| Crystal | Symmetry | Case | Functional | Remark | Result |
|---|---|---|---|---|---|
| Pt$_2$Si (diplatinum silicide) | P31m, #157 | Li dopant on a Si site (9-fold site), 1 out of 9 | DFT-r2SCAN | - | density of electronic states g(E) within roughly 0.4 eV on either side of the Fermi level 0.300 states/eV per atom |
| Co$_4$Fe | I4/m, #87 | (101) slab, film thickness 7.6 Å | WC | - | workfunction 4.09 eV |
| K2VBr6 | - | (111) film, about 12 Å thick (on the ordered crystal's own axes), with Cs for the outermost K | DFT-HSE06 | - | VBM depth below vacuum 6.47 eV |
| CrKSeTe | R3m, #160 | (11$\bar{2}$0) slab, film thickness 5.9 Å | DFT-r2SCAN | - | magnetization M 0.75 μB per atom |
| Cs$_2$SnF$_6$ (cesium hexafluorostannate(IV)) | Fm$\bar{3}$m, #225 | - | DFT (LDA) | - | calculated maximum bandgap in the neighbourhood of the Fermi energy 5.483 eV; calculated electronic gap between occupied and empty levels 5.483 eV |
| Mo$_2$TaTi | Cmcm, #63 | (010) slab, film thickness 8.9 Å | DFT-PBEsol | - | density of electronic states g(E) within roughly 0.2 eV on either side of the Fermi level 1.058 states/eV per atom |
| titanium(IV) oxide-II | - | Co dopant on a Ti site, 25% Co doping | PBEsol+DMFT | - | maximum dynamically screened moment of a d shell in the paramagnetic state 0.971 μB; instantaneous d-shell moment (maximum over sites) 1.526 μB |
| AlGa$_2$Mn$_3$ | Cmmm, #65 | - | DFT-PBEsol | - | V/N 12.7 Å3/atom |
| PtTa$_5$ | C2/m, #12 | - | DFT-PBEsol | - | V/N 17.1 Å3/atom |
| SnGe$_3$SeTe$_3$ | Pm, #6 | In dopant on a Sn site, 1 out of 4 | AK13 | - | calculated maximum bandgap in the neighbourhood of the Fermi energy 0.416 eV; calculated electronic gap between occupied and empty levels 0.000 eV |
| PtPd5GeSi2 | Amm2 | - | DFT-PBEsol | - | wavenumber of the lowest-lying optical phonon at the Brillouin zone centre (negative if imaginary) 45.43 cm-1 |
| double perovskite La$_2$MgGeO$_6$ | - | Cr dopant on a Ge site, 1 out of 4 | DFT-PBEsol | - | substitutional energy -0.18 eV |
| In$_5$Ir$_2$Ba | Immm, #71 | (100) slab, film thickness 8.7 Å | DFT-PBEsol | - | density of electronic states g(E) within roughly 0.2 eV on either side of the Fermi level 0.611 states/eV per atom |
| InAl3P3Sb | R3m | (11-20) surface, 10.1 Å film | optPBE-vdW | doubtful: it includes the strain energy of another functional's geometry | E$_{surf}$ 0.73 J m⁻² |
| TlKRb$_2$I$_4$ | P2/m, #10 | - | DD-RSH-CAM | - | calculated maximum bandgap in the neighbourhood of the Fermi energy 5.505 eV; calculated electronic gap between occupied and empty levels 5.505 eV |
| Pb3S2Se | P21/m | (010) surface, 6.3 Å film | DFT-HSE06 | - | VBM depth below vacuum 4.86 eV |
| Hf3ZrS2Se6 | P3m1 | - | HSE06+D3(BJ) | - | calculated maximum bandgap in the neighbourhood of the Fermi energy 0.963 eV; calculated electronic gap between occupied and empty levels 0.963 eV |
| ZnNiAs | F$\bar{4}$3m, #216 | Mg dopant on a Zn site, 1 out of 8 | DFT-r2SCAN | - | density of electronic states g(E) within roughly 0.4 eV on either side of the Fermi level 0.433 states/eV per atom |
| GaVHf | - | (100) thin film, thickness: approx. 9 Å, indexing: ordered cell, substitution: Al for outermost Ga | DFT-PBEsol | - | nearest-neighbor distance averaged over all atoms 2.582 Å; thickness d from the bottommost to the topmost atom 7.809 Å; shortest interatomic distance between a substituted site and the remainder of the film 2.634 Å |
| Co$_3$Fe | I4/mmm, #139 | (100) slab, film thickness 7.0 Å | DFT-HSE06 | - | density of electronic states g(E) within roughly 0.2 eV on either side of the Fermi level 0.281 states/eV per atom; degree of spin polarisation around E$_F$ -27.45 %; largest on-site spin moment 3.337 μB |
| IrBiTe | P213 | (001) surface, 16.3 Å film | TASK | - | CBM depth below vacuum 4.22 eV |
| GaAl2As3 | P3m1 | (11-20) surface, 4.0 Å film | DFT-r2SCAN | - | VBM depth below vacuum 5.78 eV |
| CuAlTe2 | I-42d | Fe substituting for Cu, 1 in 8 | GW (G₀W₀@r²SCAN) | - | calculated electronic gap between occupied and empty levels 0.583 eV |
| AlIn$_2$ | Fddd, #70 | (010) slab, film thickness 4.8 Å | vdW-DF | doubtful: it includes the strain energy of another functional's geometry | E$_{surf}$ 0.41 J m⁻² |